Ta2Li16P8O (R-3, no. 148) was studied in MACE-MPA-0 (machine-learned potential), where its mean atomic volume equals 15.9 Å^3/atom.